At the DFT (r2SCAN) level, the Sc-Hf-Zr compound ScHfZr3 (Cm) (+0.8% biaxial strain in the (001) plane) (remark: without LO-TO splitting) shows a top zone-centre optical mode of 197 1/cm.
At the DFT-PBEsol level, the titanium molybdenum niobium carbide TiMo2NbC2 (Pm) (remark: without LO-TO splitting) shows a top zone-centre optical mode of 694 1/cm.